Relaxed structures from a DFT study of interstitial Pd in Ge4SeS3 (P-1)

They can include metastable forms and reference structures, such as a clean host or a free molecule. Learned potentials proposed many of the starting structures, and made any amorphous part.

A periodic cell (Ge32PdS24Se8, charge +2), relaxed in r2SCAN+rVV10 with forces of up to 0.13 eV/Å left:
65
Lattice="2.3529 -11.3034 -0.0003 -11.5463 -0.0593 -0.0006 -3.515 2.8268 -10.6645" pbc="T T T"
Ge -12.514 -7.526 -9.408
Ge -6.795 -7.469 -9.417
Ge -4.517 -4.627 -9.351
Ge -7.522 -1.792 -9.422
Ge -2.22 -1.787 -9.376
Ge -11.432 0.991 -9.327
Ge -5.582 1.034 -9.337
S -3.348 -7.854 -9.113
S -9.176 -7.847 -9.095
S -12.629 -5.094 -9.067
Ge -10.435 -4.38 -9.13
S -13.818 0.571 -9.055
S -7.963 0.568 -9.103
S -6.866 -5.073 -9.035
S -4.702 -2.216 -9.021
S -10.852 -2.087 -8.945
Se -6.262 -7.862 -6.964
S -3.936 -5.067 -7.012
S -9.752 -5.026 -7.018
S -5.134 0.617 -6.957
Se -0.516 -7.816 -6.918
Se -7.601 -2.177 -6.937
S -10.932 0.716 -6.944
Ge -9.563 -7.481 -6.754
Ge -3.751 -7.475 -6.757
Se -1.864 -2.129 -6.837
Ge -7.351 -4.682 -6.696
Ge -8.509 0.932 -6.714
Ge -2.74 0.955 -6.677
Ge -1.607 -4.645 -6.643
Ge -5.061 -1.788 -6.648
Ge -10.915 -1.648 -6.466
Ge -1.896 -6.817 -4.064
Ge -4.038 -9.623 -4.038
Ge -9.913 -9.521 -3.976
Ge -7.744 -6.778 -4.026
Ge -5.334 -3.877 -3.999
Se -5.196 -6.415 -3.871
Ge -11.197 -3.855 -3.94
Ge -3.126 -1.074 -3.938
Ge -8.867 -1.031 -3.901
Se -10.993 -6.387 -3.763
S -1.7 -9.203 -3.672
S -7.538 -9.145 -3.652
S -8.814 -3.45 -3.693
S -2.982 -3.502 -3.669
Se -12.137 -0.747 -3.737
Se -6.336 -0.809 -3.617
S -8.167 -6.275 -1.666
S -4.585 -9.177 -1.634
S 1.182 -9.131 -1.607
Ge -4.578 -6.879 -1.554
S -2.337 -6.345 -1.641
S -5.868 -3.657 -1.589
S -0.097 -3.482 -1.565
S -3.426 -0.714 -1.549
S -9.273 -0.637 -1.539
Ge -8.329 -3.866 -1.386
Ge -1.192 -9.579 -1.284
Ge -7.025 -9.515 -1.298
Ge 1.041 -6.722 -1.264
Ge -2.48 -3.898 -1.342
Ge -11.651 -1.097 -1.22
Ge -5.769 -1.174 -1.089
Pd -5.898 -5.643 -0.027

A periodic cell (Ge32PdS24Se8, charge +4), relaxed in r2SCAN+rVV10 with forces of up to 0.15 eV/Å left:
65
Lattice="2.3529 -11.3034 -0.0003 -11.5463 -0.0593 -0.0006 -3.515 2.8268 -10.6645" pbc="T T T"
Pd -12.45 -2.862 -10.444
Ge -6.856 -7.437 -9.504
Ge -1.15 -7.371 -9.538
Ge -8.131 -1.734 -9.532
Ge -4.447 -4.624 -9.353
Ge -5.768 1.061 -9.383
Ge -11.471 0.967 -9.346
Ge -10.163 -4.743 -9.212
S -9.212 -7.901 -9.141
S -3.482 -7.807 -9.104
S -6.845 -5.03 -9.098
S -4.664 -2.16 -9.058
Ge -2.446 -1.595 -9.078
S -8.172 0.641 -9.073
S -12.617 -4.93 -9.036
S -10.513 -2.315 -8.959
S -13.933 0.639 -9.043
Se -0.595 -7.671 -7.019
S -3.987 -5.005 -6.995
Se -7.599 -2.198 -7.011
S -11.004 0.63 -6.972
S -5.278 0.693 -6.993
Se -6.278 -7.873 -6.936
S -9.682 -5.113 -6.914
Ge -9.605 -7.529 -6.778
Se -1.879 -2.037 -6.75
Ge -3.745 -7.416 -6.722
Ge -7.311 -4.689 -6.735
Ge -8.579 0.887 -6.684
Ge -1.66 -4.587 -6.612
Ge -5.145 -1.706 -6.644
Ge -2.935 1.122 -6.625
Ge -10.916 -1.724 -6.531
Ge -7.327 -7.073 -4.602
Ge -9.78 -9.562 -4.084
Ge -4.139 -9.498 -3.995
Ge -1.943 -6.703 -3.96
Ge -5.344 -3.892 -4.023
Ge -11.212 -3.805 -3.879
Ge -8.913 -1.066 -3.893
Ge -3.202 -0.995 -3.894
S -7.393 -9.367 -3.756
Se -5.02 -6.401 -3.785
Se -6.399 -0.734 -3.765
S -1.756 -9.092 -3.714
Se -10.945 -6.336 -3.703
Se -12.194 -0.731 -3.663
S -8.8 -3.533 -3.601
S -3.035 -3.408 -3.612
S -7.819 -6.549 -1.826
S -4.543 -9.206 -1.591
S 1.191 -9.094 -1.606
S -2.264 -6.285 -1.612
S -5.901 -3.516 -1.57
Ge -10.138 -6.896 -1.524
Ge -8.078 -4.191 -1.531
S -0.114 -3.444 -1.546
S -9.255 -0.763 -1.54
S -3.572 -0.58 -1.546
Ge -6.948 -9.604 -1.318
Ge -1.301 -9.45 -1.349
Ge -2.475 -3.869 -1.275
Ge -5.964 -1.009 -1.265
Ge -4.63 -6.784 -1.24
Ge -11.644 -1.111 -1.18

A periodic cell (Ge32PdS24Se8), relaxed in r2SCAN+rVV10 with forces of up to 0.12 eV/Å left:
65
Lattice="2.3529 -11.3034 -0.0003 -11.5463 -0.0593 -0.0006 -3.515 2.8268 -10.6645" pbc="T T T"
Ge -6.798 -7.455 -9.427
Ge -1.058 -7.405 -9.435
Ge -10.336 -4.641 -9.363
Ge -7.968 -1.834 -9.36
Ge -2.236 -1.793 -9.437
Ge -11.449 0.989 -9.378
Ge -4.546 -4.613 -9.323
Ge -5.661 1.059 -9.348
S -6.98 -5.05 -9.164
S -4.633 -2.117 -9.18
S -9.172 -7.887 -9.117
S -3.418 -7.786 -9.068
S -10.365 -2.216 -9.074
S -13.837 0.561 -9.097
S -8.056 0.595 -9.071
S -12.763 -5.082 -9.005
S -9.79 -5.051 -7.059
Se -0.5 -7.833 -6.963
S -4.562 -4.584 -6.99
S -10.943 0.617 -7.026
S -5.168 0.673 -7.034
Se -6.263 -7.836 -6.929
Se -7.437 -2.221 -6.888
Se -1.713 -2.193 -6.936
Ge -9.551 -7.424 -6.77
Ge -4.899 -1.897 -6.778
Ge -3.695 -7.798 -6.655
Ge -7.249 -4.751 -6.741
Ge -10.784 -1.779 -6.721
Ge -8.565 0.954 -6.716
Ge -2.801 0.951 -6.74
Ge -1.193 -4.687 -6.616
Pd -3.182 -5.656 -5.484
Ge -9.897 -9.568 -4.015
Ge -4.177 -9.5 -3.972
Ge -7.689 -6.794 -4.009
Ge -11.117 -3.863 -3.98
Ge -8.879 -1.114 -3.982
Ge -3.115 -1.072 -4.003
Ge -1.801 -6.806 -3.852
Ge -5.437 -3.807 -3.884
Se -10.933 -6.413 -3.769
Se -12.137 -0.785 -3.762
S -7.525 -9.193 -3.691
S -1.782 -9.127 -3.673
Se -5.206 -6.343 -3.665
S -8.751 -3.52 -3.66
S -3.034 -3.474 -3.66
Se -6.362 -0.716 -3.744
S -4.621 -9.181 -1.607
S 1.168 -9.151 -1.631
S -8.102 -6.349 -1.606
S -2.303 -6.325 -1.59
S -0.065 -3.479 -1.616
S -9.268 -0.698 -1.599
S -3.494 -0.648 -1.604
S -5.856 -3.481 -1.548
Ge -7.026 -9.584 -1.314
Ge -1.208 -9.556 -1.262
Ge -8.245 -3.924 -1.289
Ge -2.44 -3.886 -1.29
Ge -11.646 -1.118 -1.254
Ge -10.452 -6.799 -1.243
Ge -4.681 -6.789 -1.159
Ge -5.876 -1.05 -1.235

A periodic cell (Ge32PdS24Se8, charge +1, atomic moments summing to 0.7 μB), relaxed in r2SCAN+rVV10 with forces of up to 0.12 eV/Å left:
65
Lattice="2.3529 -11.3034 -0.0003 -11.5463 -0.0593 -0.0006 -3.515 2.8268 -10.6645" pbc="T T T"
Ge -6.815 -7.47 -9.402
Ge -1.056 -7.423 -9.408
Ge -7.537 -1.782 -9.429
Ge -10.406 -4.582 -9.263
Ge -4.516 -4.629 -9.315
Ge -2.189 -1.811 -9.343
Ge -11.405 0.965 -9.316
Ge -5.613 1.048 -9.336
S -9.187 -7.883 -9.079
S -3.416 -7.852 -9.092
S -13.791 0.556 -9.053
S -7.983 0.579 -9.093
S -12.752 -5.098 -9.048
S -6.884 -5.071 -9.039
S -10.887 -2.189 -8.956
S -4.681 -2.219 -9.018
S -9.777 -5.044 -7.001
S -3.999 -5.048 -6.968
S -5.128 0.62 -6.969
Se -6.302 -7.861 -6.937
Se -0.539 -7.811 -6.924
Se -7.614 -2.174 -6.937
S -10.9 0.637 -6.948
Se -1.848 -2.133 -6.809
Ge -9.585 -7.461 -6.729
Ge -3.8 -7.458 -6.722
Ge -7.397 -4.692 -6.696
Ge -1.64 -4.657 -6.655
Ge -5.065 -1.785 -6.653
Ge -8.503 0.928 -6.711
Ge -2.737 0.964 -6.692
Ge -10.839 -1.759 -6.592
Ge -1.853 -6.809 -4.067
Ge -4.057 -9.568 -4.024
Ge -9.904 -9.531 -3.965
Ge -7.708 -6.773 -4.018
Ge -11.17 -3.865 -3.968
Ge -5.318 -3.868 -4.029
Se -5.168 -6.407 -3.857
Ge -3.098 -1.071 -3.935
Ge -8.889 -1.021 -3.914
Se -10.943 -6.398 -3.753
S -1.707 -9.194 -3.663
S -2.969 -3.494 -3.661
S -8.798 -3.441 -3.701
Se -12.123 -0.752 -3.711
Se -6.349 -0.761 -3.675
S -7.531 -9.144 -3.64
S -8.118 -6.261 -1.653
S -2.275 -6.334 -1.652
S -4.584 -9.152 -1.62
S 1.183 -9.135 -1.591
S -5.87 -3.555 -1.638
S -0.067 -3.489 -1.579
S -3.451 -0.696 -1.554
Ge -4.539 -6.829 -1.51
S -9.266 -0.641 -1.539
Ge -8.3 -3.84 -1.389
Ge -1.198 -9.568 -1.275
Ge -7.011 -9.52 -1.278
Ge -2.444 -3.899 -1.331
Ge -10.472 -6.776 -1.246
Ge -11.648 -1.111 -1.21
Ge -5.816 -1.124 -1.165
Pd -5.881 -5.569 -0.014

A periodic cell (Ge32PdS24Se8, charge +3, atomic moments summing to 0.8 μB), relaxed in r2SCAN+rVV10 with forces of up to 0.12 eV/Å left:
65
Lattice="2.3529 -11.3034 -0.0003 -11.5463 -0.0593 -0.0006 -3.515 2.8268 -10.6645" pbc="T T T"
Pd -12.476 -2.834 -10.443
Ge -6.855 -7.446 -9.497
Ge -1.13 -7.366 -9.509
Ge -8.091 -1.752 -9.496
Ge -4.438 -4.615 -9.354
Ge -11.477 0.955 -9.355
Ge -5.758 1.064 -9.379
Ge -10.176 -4.735 -9.243
S -9.215 -7.914 -9.141
S -3.481 -7.802 -9.101
S -6.835 -5.03 -9.101
S -8.158 0.637 -9.066
S -12.611 -4.956 -9.002
S -10.45 -2.317 -8.963
S -4.647 -2.158 -9.028
Ge -2.428 -1.604 -9.044
S -13.927 0.629 -9.021
Se -0.591 -7.702 -6.999
S -3.981 -5.012 -6.998
Se -7.566 -2.196 -6.982
S -10.985 0.607 -6.986
S -5.269 0.695 -6.984
Se -6.302 -7.858 -6.929
S -9.67 -5.12 -6.942
Ge -9.601 -7.535 -6.774
Ge -3.765 -7.424 -6.719
Ge -7.3 -4.695 -6.738
Se -1.829 -2.069 -6.732
Ge -8.579 0.903 -6.68
Ge -1.649 -4.62 -6.601
Ge -10.851 -1.753 -6.56
Ge -5.119 -1.698 -6.61
Ge -2.925 1.101 -6.599
Ge -7.382 -7.037 -4.545
Ge -9.826 -9.55 -4.039
Ge -4.14 -9.496 -3.981
Ge -1.939 -6.71 -3.983
Ge -5.36 -3.877 -4.004
Ge -11.183 -3.828 -3.938
Ge -8.912 -1.069 -3.914
Ge -3.181 -1.01 -3.894
S -7.427 -9.336 -3.757
Se -10.947 -6.359 -3.775
Se -5.055 -6.392 -3.791
Se -6.392 -0.727 -3.755
S -1.754 -9.107 -3.705
S -8.782 -3.52 -3.656
Se -12.183 -0.735 -3.689
S -3.031 -3.424 -3.635
S -7.912 -6.483 -1.835
S -4.569 -9.189 -1.59
S 1.181 -9.101 -1.611
S -2.28 -6.281 -1.623
S -5.876 -3.515 -1.584
S -0.097 -3.455 -1.595
S -9.269 -0.747 -1.556
Ge -10.286 -6.841 -1.488
Ge -8.126 -4.094 -1.507
S -3.553 -0.606 -1.54
Ge -6.974 -9.585 -1.332
Ge -1.272 -9.473 -1.341
Ge -4.658 -6.767 -1.26
Ge -2.46 -3.869 -1.304
Ge -5.94 -1.044 -1.259
Ge -0.113 -1.057 -1.216

A periodic cell (Ge32PdS24Se8, charge +3, atomic moments summing to 0.8 μB), relaxed in r2SCAN+rVV10 with forces of up to 0.13 eV/Å left:
65
Lattice="2.3529 -11.3034 -0.0003 -11.5463 -0.0593 -0.0006 -3.515 2.8268 -10.6645" pbc="T T T"
Ge -1.179 -7.244 -9.489
Ge -6.824 -7.551 -9.425
Ge -10.233 -4.646 -9.366
Ge -8.022 -1.871 -9.376
Ge -11.428 0.967 -9.372
Ge -4.38 -4.956 -9.286
Ge -5.587 0.687 -9.323
S -9.218 -7.92 -9.152
S -3.623 -7.257 -9.206
Ge -2.485 -1.583 -9.185
S -6.727 -5.118 -9.144
S -10.407 -2.254 -9.061
S -8.002 0.52 -9.108
S -13.838 0.663 -9.062
S -12.591 -4.949 -9.043
S -4.87 -1.692 -8.942
S -9.63 -5.109 -7.051
Se -0.626 -7.7 -7.014
S -3.985 -4.816 -6.987
S -10.873 0.582 -7.017
Se -6.362 -7.836 -6.924
Se -7.626 -2.216 -6.865
Se -1.788 -2.064 -6.907
S -5.263 0.836 -6.91
Ge -9.6 -7.512 -6.803
Ge -3.879 -7.287 -6.766
Ge -7.273 -4.736 -6.722
Ge -1.562 -4.59 -6.689
Ge -10.767 -1.802 -6.715
Ge -8.484 0.93 -6.728
Ge -2.875 1.124 -6.618
Ge -5.275 -1.532 -6.215
Ge -9.795 -9.642 -4.102
Ge -1.937 -6.733 -4.088
Ge -4.201 -9.448 -4.006
Ge -7.654 -6.848 -4.04
Ge -11.101 -3.908 -4.027
Ge -8.949 -1.135 -3.977
Se -10.965 -6.453 -3.892
Ge -5.469 -3.841 -3.922
Ge -3.134 -0.982 -3.928
S -1.787 -9.108 -3.752
Se -6.419 -0.69 -3.782
S -7.46 -9.239 -3.681
Se -5.21 -6.346 -3.661
S -8.761 -3.543 -3.657
S -3.084 -3.396 -3.718
Se -12.138 -0.834 -3.692
S 1.156 -9.165 -1.689
S -2.317 -6.206 -1.67
S -4.575 -9.196 -1.612
Ge -10.377 -6.937 -1.576
S -8.152 -6.383 -1.623
S -0.134 -3.611 -1.627
S -5.909 -3.513 -1.572
S -9.239 -0.748 -1.596
S -3.535 -0.599 -1.575
Ge -1.301 -9.496 -1.418
Ge -2.568 -3.793 -1.433
Ge -6.972 -9.624 -1.296
Ge -8.312 -3.923 -1.304
Ge -11.605 -1.158 -1.173
Ge -5.901 -1.083 -1.23
Ge -4.658 -6.809 -1.144
Pd -0.327 -5.775 -0.078

A periodic cell (Ge32PdS24Se8, charge +2), relaxed in r2SCAN+rVV10 with forces of up to 0.16 eV/Å left:
65
Lattice="2.3529 -11.3034 -0.0003 -11.5463 -0.0593 -0.0006 -3.515 2.8268 -10.6645" pbc="T T T"
Ge -7.966 -1.783 -9.471
Ge -6.9 -7.386 -9.417
Ge -1.218 -7.338 -9.421
Ge -4.583 -4.608 -9.383
Ge -2.18 -1.984 -9.418
Ge -11.29 0.991 -9.35
Ge -10.295 -4.695 -9.341
Ge -5.921 1.426 -9.338
S -4.586 -2.167 -9.172
S -13.72 0.467 -9.155
S -9.246 -7.92 -9.062
S -6.98 -4.966 -9.071
S -10.344 -2.252 -9.131
S -8.109 0.716 -9.075
S -12.715 -5.022 -9.037
S -3.61 -7.606 -8.921
S -5.192 0.713 -7.229
Se -0.619 -7.746 -6.964
S -9.782 -5.076 -6.977
S -4.078 -4.868 -6.97
Se -7.521 -2.106 -6.967
S -10.905 0.546 -6.979
Se -6.46 -7.747 -6.889
Se -1.691 -2.106 -6.904
Ge -10.681 -1.865 -6.763
Ge -5.009 -1.725 -6.843
Ge -9.635 -7.493 -6.683
Ge -7.4 -4.652 -6.69
Ge -2.876 1.103 -6.717
Ge -1.682 -4.635 -6.633
Ge -8.569 1.039 -6.643
Ge -3.994 -7.244 -6.507
Ge -3.018 -1.187 -4.25
Ge -10.923 -3.989 -4.055
Ge -1.992 -6.672 -3.985
Ge -5.273 -3.834 -3.989
Ge -8.951 -1.231 -3.973
Ge -10.036 -9.657 -3.856
Ge -4.343 -9.455 -3.933
Ge -7.758 -6.837 -3.948
S -1.938 -9.09 -3.778
Se -10.972 -6.517 -3.777
Se -5.23 -6.36 -3.739
S -8.562 -3.612 -3.732
S -2.871 -3.522 -3.704
Se -6.503 -0.678 -3.743
S -7.651 -9.259 -3.612
Se -12.269 -0.84 -3.295
S -3.747 -0.52 -1.868
S -4.74 -9.135 -1.554
S 0.987 -9.141 -1.561
S -8.101 -6.421 -1.583
S -2.331 -6.321 -1.596
S 0.298 -3.846 -1.589
S -5.738 -3.516 -1.613
S -9.172 -0.782 -1.508
Ge -1.452 -9.413 -1.437
Ge -8.119 -4.006 -1.352
Ge -7.124 -9.577 -1.258
Ge -2.224 -3.822 -1.345
Ge -4.703 -6.697 -1.239
Ge 1.035 -6.724 -1.249
Ge -5.987 -1.132 -1.242
Pd -1.674 -1.138 -0.949
Ge -10.999 -1.807 -0.622

A periodic cell (Ge32PdS24Se8, charge +2), relaxed in r2SCAN+rVV10 with forces of up to 0.13 eV/Å left:
65
Lattice="2.3529 -11.3034 -0.0003 -11.5463 -0.0593 -0.0006 -3.515 2.8268 -10.6645" pbc="T T T"
Ge -6.848 -7.447 -9.427
Ge -9.804 -4.656 -9.366
Ge -7.909 -1.78 -9.404
Ge -2.218 -1.767 -9.407
Ge -4.465 -4.653 -9.304
Ge -11.409 0.957 -9.346
Ge -5.584 0.988 -9.343
Ge -1.221 -7.143 -9.178
S -9.178 -7.945 -9.051
S -3.403 -7.879 -9.058
S -10.27 -2.297 -9.118
S -4.579 -2.232 -9.078
S -13.808 0.628 -9.071
S -7.978 0.628 -9.086
S -6.99 -5.035 -9.037
S -1.575 -4.84 -8.933
S -9.8 -5.075 -7.009
S -10.845 0.535 -7.027
S -5.099 0.589 -6.997
Se -6.309 -7.843 -6.946
Se -0.543 -7.75 -6.931
S -4.108 -5.006 -6.884
Se -7.484 -2.176 -6.893
Se -1.739 -2.021 -6.889
Ge -9.554 -7.465 -6.71
Ge -7.409 -4.704 -6.658
Ge -10.721 -1.864 -6.737
Ge -4.95 -1.822 -6.705
Ge -8.478 0.934 -6.729
Ge -2.736 0.973 -6.726
Ge -3.848 -7.406 -6.629
Ge -1.768 -4.506 -6.429
Ge -4.154 -9.568 -4.063
Ge -9.971 -9.562 -4.04
Ge -7.722 -6.787 -3.978
Ge -5.348 -3.854 -3.969
Ge -8.775 -1.236 -4.028
Ge -3.093 -1.067 -3.988
Ge -2.019 -6.69 -3.93
Ge -11.063 -3.823 -3.918
S -7.551 -9.2 -3.769
Se -11.039 -6.356 -3.769
S -1.833 -9.103 -3.708
Se -5.228 -6.4 -3.739
S -2.948 -3.484 -3.697
Se -6.311 -0.773 -3.731
Se -12.13 -0.742 -3.728
S -8.674 -3.602 -3.557
S 1.048 -9.091 -1.69
Ge -6.911 -9.709 -1.588
S -4.663 -9.192 -1.643
S -8.159 -6.487 -1.568
S -2.384 -6.305 -1.559
S -5.735 -3.564 -1.573
S -0.041 -3.431 -1.559
S -9.231 -0.703 -1.62
S -3.458 -0.657 -1.612
Ge -1.302 -9.55 -1.349
Ge -4.753 -6.74 -1.271
Ge 0.943 -6.687 -1.323
Ge -2.441 -3.852 -1.314
Ge -8.098 -3.983 -1.172
Ge -11.653 -1.071 -1.238
Ge -5.809 -1.129 -1.22
Pd -8.182 -8.469 -0.026

A periodic cell (Ge32PdS24Se8, charge +1, atomic moments summing to 0.8 μB), relaxed in r2SCAN+rVV10 with forces of up to 0.11 eV/Å left:
65
Lattice="2.3529 -11.3034 -0.0003 -11.5463 -0.0593 -0.0006 -3.515 2.8268 -10.6645" pbc="T T T"
Ge -7.05 -7.3 -9.756
Ge -1.1 -7.388 -9.395
Ge -4.566 -4.604 -9.354
Ge -8.046 -1.789 -9.391
Ge -2.28 -1.765 -9.41
Ge -11.503 1.022 -9.373
Ge -5.669 1.011 -9.374
Ge -10.349 -4.618 -9.321
S -9.349 -7.858 -9.147
S -3.468 -7.873 -9.094
S -6.98 -4.912 -9.12
S -10.43 -2.2 -9.058
S -4.658 -2.189 -9.084
S -13.88 0.6 -9.089
S -8.083 0.652 -9.148
S -12.735 -5.035 -9.035
Se -6.502 -7.678 -7.205
S -9.786 -5.046 -6.985
S -4.051 -5.001 -6.974
S -10.979 0.635 -7.009
S -5.156 0.616 -7.017
Se -0.622 -7.772 -6.922
Se -7.562 -2.103 -6.904
Se -1.795 -2.111 -6.91
Ge -3.961 -7.405 -6.769
Ge -8.6 0.943 -6.793
Ge -9.621 -7.447 -6.739
Ge -7.412 -4.679 -6.719
Ge -1.677 -4.641 -6.67
Ge -10.831 -1.771 -6.695
Ge -5.036 -1.777 -6.718
Ge -2.794 1.008 -6.722
Pd -5.532 -8.637 -5.098
Ge -9.928 -9.536 -3.989
Ge -11.157 -3.852 -3.959
Ge -3.071 -1.091 -3.978
Ge -7.827 -6.663 -3.853
Ge -2.033 -6.722 -3.922
Ge -5.348 -3.815 -3.943
Ge -8.88 -1.073 -3.947
Ge -4.004 -9.684 -3.657
Se -11.067 -6.394 -3.739
S -8.767 -3.474 -3.658
S -2.966 -3.492 -3.656
Se -6.322 -0.796 -3.655
Se -12.107 -0.748 -3.726
S -7.567 -9.077 -3.565
S -1.766 -9.147 -3.586
Se -5.305 -6.334 -3.625
S 1.147 -9.109 -1.601
S -2.382 -6.287 -1.557
S -5.822 -3.544 -1.556
S -0.052 -3.476 -1.582
S -9.257 -0.669 -1.571
S -3.43 -0.691 -1.568
S -8.221 -6.261 -1.522
S -4.652 -9.143 -1.428
Ge -2.447 -3.855 -1.285
Ge -8.261 -3.839 -1.282
Ge -7.069 -9.585 -1.18
Ge -1.182 -9.599 -1.215
Ge 0.958 -6.685 -1.235
Ge -11.636 -1.119 -1.216
Ge -4.726 -6.676 -1.121
Ge -5.776 -1.163 -1.117

A periodic cell (Ge32PdS24Se8), relaxed in r2SCAN+rVV10 with forces of up to 0.12 eV/Å left:
65
Lattice="2.3529 -11.3034 -0.0003 -11.5463 -0.0593 -0.0006 -3.515 2.8268 -10.6645" pbc="T T T"
Pd -11.85 -5.661 -10.529
Ge -12.533 -7.798 -9.48
Ge -6.816 -7.415 -9.385
Ge -9.881 -4.668 -9.385
Ge -13.657 -2.016 -9.356
Ge -7.981 -1.778 -9.409
Ge -4.335 -4.719 -9.26
Ge -11.463 0.985 -9.345
Ge -5.667 1.032 -9.35
S -9.173 -7.899 -9.077
S -3.41 -7.865 -9.07
S -10.331 -2.265 -9.096
S -4.514 -2.288 -9.105
S -13.817 0.64 -9.059
S -8.052 0.631 -9.081
S -6.935 -5.032 -9.039
S -1.641 -4.545 -8.979
Se -0.583 -7.665 -6.984
S -9.808 -5.06 -7.015
S -10.881 0.578 -7.006
S -5.113 0.595 -7.012
Se -6.328 -7.826 -6.902
S -4.083 -5.037 -6.861
Se -7.465 -2.162 -6.922
Se -1.744 -1.999 -6.822
Ge -4.921 -1.819 -6.759
Ge -9.619 -7.456 -6.724
Ge -3.816 -7.442 -6.685
Ge -7.407 -4.696 -6.695
Ge -10.742 -1.822 -6.728
Ge -8.518 0.953 -6.718
Ge -2.746 1.053 -6.74
Ge -1.683 -4.584 -6.617
Ge -4.151 -9.553 -4.018
Ge -9.942 -9.546 -3.988
Ge -7.699 -6.786 -3.994
Ge -1.991 -6.727 -3.986
Ge -5.321 -3.861 -3.963
Ge -11.099 -3.828 -3.983
Ge -8.83 -1.15 -3.98
Ge -3.102 -1.084 -3.945
Se -11.018 -6.371 -3.816
S -7.543 -9.203 -3.697
S -1.809 -9.135 -3.69
Se -5.208 -6.398 -3.719
Se -6.342 -0.758 -3.704
Se -12.142 -0.74 -3.703
S -8.713 -3.528 -3.634
S -2.944 -3.491 -3.645
S -4.642 -9.175 -1.609
S 1.088 -9.066 -1.63
S -8.158 -6.372 -1.608
S -2.326 -6.335 -1.594
S -5.779 -3.547 -1.579
S -0.018 -3.502 -1.608
S -9.253 -0.697 -1.57
S -3.47 -0.656 -1.57
Ge -6.935 -9.656 -1.448
Ge 0.972 -6.636 -1.355
Ge -1.285 -9.534 -1.307
Ge -8.172 -3.936 -1.252
Ge -2.402 -3.911 -1.285
Ge -4.704 -6.735 -1.236
Ge -5.83 -1.126 -1.189
Ge -0.103 -1.092 -1.207

A periodic cell (Ge32PdS24Se8, charge +4), relaxed in r2SCAN+rVV10 with forces of up to 0.20 eV/Å left:
65
Lattice="2.3529 -11.3034 -0.0003 -11.5463 -0.0593 -0.0006 -3.515 2.8268 -10.6645" pbc="T T T"
Ge -1.187 -7.218 -9.555
Ge -6.808 -7.563 -9.439
Ge -10.206 -4.644 -9.39
Ge -8.039 -1.862 -9.379
Ge -11.401 0.93 -9.364
S -3.637 -7.156 -9.27
Ge -4.387 -4.895 -9.264
Ge -5.62 0.699 -9.313
S -9.204 -7.953 -9.157
S -6.702 -5.099 -9.157
S -12.562 -4.945 -9.085
S -10.416 -2.253 -9.068
Ge -2.674 -1.555 -9.083
S -8.025 0.532 -9.111
S -13.861 0.619 -9.082
S -4.976 -1.708 -8.95
Se -0.625 -7.71 -7.07
S -9.615 -5.128 -7.08
S -3.957 -4.795 -6.993
S -10.874 0.568 -7.009
Se -6.353 -7.816 -6.937
Se -7.663 -2.201 -6.857
Se -1.777 -2.095 -6.942
S -5.299 0.851 -6.904
Ge -9.588 -7.533 -6.819
Ge -3.871 -7.275 -6.818
Ge -7.277 -4.719 -6.715
Ge -1.52 -4.627 -6.73
Ge -10.742 -1.808 -6.729
Ge -8.483 0.947 -6.726
Ge -2.92 1.134 -6.582
Ge -5.345 -1.491 -6.07
Ge -9.787 -9.657 -4.085
Ge -1.89 -6.758 -4.1
Ge -4.21 -9.425 -4.012
Ge -7.622 -6.839 -4.03
Ge -11.098 -3.935 -4.001
Ge -8.992 -1.144 -3.97
Se -10.922 -6.472 -3.893
Ge -5.448 -3.852 -3.924
Ge -3.129 -1.002 -3.912
S -1.776 -9.132 -3.782
Se -6.46 -0.669 -3.771
S -7.45 -9.238 -3.685
S -8.761 -3.547 -3.662
S -3.066 -3.416 -3.731
Se -12.143 -0.856 -3.664
Se -5.172 -6.345 -3.645
S 1.161 -9.165 -1.679
S -2.258 -6.218 -1.658
S -4.569 -9.196 -1.614
Ge -10.346 -6.934 -1.569
S -8.124 -6.385 -1.619
S -0.125 -3.65 -1.576
S -5.893 -3.517 -1.579
S -9.247 -0.739 -1.59
S -3.54 -0.608 -1.572
Ge -1.314 -9.501 -1.435
Ge -2.581 -3.795 -1.444
Ge -6.971 -9.615 -1.304
Ge -8.295 -3.919 -1.309
Ge -5.893 -1.097 -1.213
Ge -4.62 -6.824 -1.11
Ge -11.591 -1.154 -1.131
Pd -0.329 -5.73 -0.094
